Calculated properties

| compound | case | theory | remark | initial-state O 1s core-level binding energy shift relative to the O average in the defect-free film [eV] | initial-state O 1s core-level binding energy shift relative to the same atom in the defect-free structure [eV] |
|---|---|---|---|---|---|
| InGaZnO4 (amorphous, quench rate = 3 K/ps) | O atom (bonded to 2 In, 1 Ga and 1 Zn; to 1 In, 1 Ga and 1 Zn without the defect; 2.89 Å from the defect) at an O vacancy holding two H (charge 0; as two H on metals; the missing O was bonded to 1 In, 1 Ga and 1 Zn; nearest metals Zn at 2.1 Å, In at 2.1 Å, Zn at 2.7 Å, Ga at 3.0 Å and Ga at 3.1 Å) | r2SCAN meta-GGA | not checked against measurements; a learned potential made the glass; with the core hole its sign may differ | 0.46 | 0.42 |